Computed values

A Zn atom (bonded to 4 O; 3.71 Å from the defect) at interstitial H (charge -1; as a hydroxyl; nearest metals Zn at 2.3 Å, Ga at 2.4 Å, Zn at 2.6 Å, Ga at 2.7 Å and Zn at 2.7 Å) in InGaZnO4 (amorphous) was studied in r2SCAN meta-GGA (remark: not checked against measurements; a learned potential made the glass; the structure isn't a minimum in HSE06; it may ionize in a larger cell; metals trap two of the electrons, and in HSE06 such forms are almost never as stable as charge +1; includes a lasting rearrangement of the glass; without the cell's charged background, about 0.2 eV higher per unit of positive charge; with the core hole its sign may differ), where its ΔEB(Zn 1s, initial state) with respect to the pristine-film Zn average equals 0.41 eV and its change in the atom's initial-state Zn 1s binding energy on introducing the defect equals -0.03 eV.